| Crystal | Symmetry | Case | Theory | Remark | Result | experiment |
|---|---|---|---|---|---|---|
| BP | P63/mmc | - | LDA | - | K_0 76 GPa | BP (diamond-like, F-43m): bulk modulus 174 GPa |
| lead titanium tin oxide Pb2TiSnO6 | R3m, rhombohedral | - | PBE | - | formation energy per atom -1.79 eV atom⁻¹ | - |
| lanthanum manganese silicide LaMn3Si2 | P6/mmm, hexagonal | no spin | r2SCAN | - | DOS within ~0.4 eV of E_F 1.446 states/eV per atom | - |
| WMoGe2Si2 | Cm, monoclinic | -1% biaxial strain in the (010) plane | SevenNet-l3i5 (machine-learned potential) | - | average volume per atom 14.5 Å³ per atom | - |
| InGaSSe | R3m, rhombohedral | -1.5% uniaxial strain along [11-20] | MACE-MPA-0+D3(BJ) (machine-learned potential) | - | average volume per atom 25.9 Å³ per atom | - |
| W-Mo compound W2Mo | P-3m1, trigonal | +1.5% biaxial strain in the (0001) plane | AM05 | - | DOS within ~0.2 eV of E_F 0.500 states/eV per atom; Fermi velocity averaged over the Fermi surface 7.677 10⁵ m/s | - |
| zinc-blende CdTe | - | -4.5% uniaxial strain along [111], other dimensions held | LDA | - | min. optical phonon freq. at Γ (imag. as negative) 165.3 cm⁻¹ | - |
| barium calcium zirconium oxide Ba2CaZr3O9 | Cmmm, orthorhombic | - | LDA | doubtful | hole eff. mass (directional harmonic avg.) 1.191 m_e | - |
| GeSi2N4 | Imma | -2.4% biaxial strain in the (001) plane, other dimensions held | MACE-MPA-0 (machine-learned potential) | - | ΔE vs. the undeformed cell 24.04 meV per atom; average in-plane normal stress (+ tensile, − compressive) -18.72 GPa | - |
| hafnium zirconium tin sulfide HfZrSn2S8 | C2/m, monoclinic | -0.5% uniaxial strain along [010] | r2SCAN | - | hole eff. mass (directional harmonic avg.) 0.715 m_e; ΔE vs. the undeformed cell 0.161 meV per atom; applied uniaxial stress (σ > 0 for tension) -0.373 GPa | - |
| Ti3VO8 | C2/m | - | SCAN | doubtful: it includes the strain energy of another functional's geometry | formation energy per atom -3.22 eV atom⁻¹ | - |
| magnesium hafnium oxide MgHf2O5 | Cmcm, orthorhombic | - | PBEsol | - | average volume per atom 13.2 Å³ per atom | - |
| FePI | Pmn2_1, orthorhombic | -2% uniaxial strain along [010] | PBEsol | - | min. optical phonon freq. at Γ (imag. as negative) 119.5 cm⁻¹ | - |
| Ni3Pd | Fm-3m | at 4 GPa | r2SCAN | - | DOS within ~0.2 eV of E_F 1.006 states/eV per atom; electron spin polarization in an energy window around E_F -74.06 %; largest atomic spin magnetic moment 0.780 μ_B | - |
| hafnium iron silicide Hf6Fe16Si7 | Fm-3m, cubic | - | PBE | - | formation energy per atom -0.56 eV atom⁻¹ | - |
| Zn4SSeTe2 | P3m1, trigonal | - | r2SCAN | - | average volume per atom 24.8 Å³ per atom | - |
| NaGeNO | Pca2_1, orthorhombic | +1.5% shear strain between [001] and [010] | PET-MAD-S 1.6 (machine-learned potential) | - | ΔE vs. the undeformed cell 0.395 meV per atom; shear stress 0.649 GPa | - |
| Ag-In-Sn compound Ag6InSn | P4/mmm, tetragonal | -1% uniaxial strain along [001] | SevenNet-0 (machine-learned potential) | - | average volume per atom 19.3 Å³ per atom | - |
| niobium tungsten molybdenum sulfide NbW2MoS8 | Pmm2, orthorhombic | +3% biaxial strain in the (010) plane, other dimensions held | LDA | - | DOS within ~0.4 eV of E_F 0.227 states/eV per atom; ΔE vs. the undeformed cell 27.01 meV per atom; average in-plane normal stress (+ tensile, − compressive) 7.970 GPa | - |
| low quartz (SiO2) | - | - | AM05 | - | energy relative to the P6222 phase -16.03 meV per atom | - |
| indium scandium aluminum oxide In2ScAlO6 | P-6m2, hexagonal | - | SevenNet-0 (machine-learned potential) | - | elastic modulus C44 69.58 GPa; Hill-averaged Poisson ratio 0.335; polycrystalline longitudinal sound velocity 6.861 km s⁻¹; isotropic aggregate V_S 3.420 km s⁻¹; Debye temperature Θ_D from the average sound velocity 495.2 K | - |
| CsSbO2 | C2/c, monoclinic | - | HSE06@PBE | - | calculated E_g (direct) 3.448 eV | - |
| palladium platinum silicide Pd4Pt2Si3 | Amm2, orthorhombic | - | PBEsol | - | formation energy per atom -0.77 eV atom⁻¹ | - |
| GaAl | R-3m | - | LDA | doubtful: it includes the strain energy of another functional's geometry | formation energy per atom 0.03 eV atom⁻¹ | - |
| strontium zirconium nickel phosphide SrZrNi4P4 | C2/m, monoclinic | -1.5% biaxial strain in the (100) plane | optB88-vdW | - | DOS within ~0.2 eV of E_F 0.314 states/eV per atom | - |
| ordered WSe1.25Te0.75 | P3m1, trigonal | -1.5% uniaxial strain along [1-100], other dimensions held | PBE+D3(BJ) | doubtful | effective mass of electrons 0.43 m_e | - |
| NbSSe | - | nanosheet, -0.75% biaxial strain in its plane | LDA | - | DOS within ~0.2 eV of E_F 0.877 states/eV per atom; ΔE vs. the undeformed cell 1.796 meV per atom; mean in-plane stress (σ_xx + σ_yy)/2 (negative in compression) -1.089 N/m | - |
| manganese zinc sulfide Mn2ZnS3 | C2/c, monoclinic | - | PBEsol | not the ground state | magnetic moment per atom 1.47 μB/atom | - |
| Al3SbAs2 | P3m1, trigonal | - | PET-OMAD-S+D3(BJ) (machine-learned potential) | - | average volume per atom 24.1 Å³ per atom | - |
| Sn3GeSSe7 | - | sheet, +1% biaxial strain in its plane | HSE06+D3(BJ) | doubtful | E_vac − E_VBM 6.53 eV | - |
| Ga4AlP5 | R3m | - | GFN1-xTB (tight binding) | - | elastic modulus C44 34.83 GPa; Hill-averaged Poisson ratio 0.260; hardness (Vickers, empirical estimate) 5.915 GPa; polycrystalline longitudinal sound velocity 5.931 km s⁻¹; isotropic aggregate V_S 3.376 km s⁻¹; Debye temperature Θ_D from the average sound velocity 397.2 K | - |
| SnPbO2 | P4mm | -4.5% biaxial strain in the (001) plane | PBE+D3(BJ) | - | average volume per atom 17.9 Å³ per atom | - |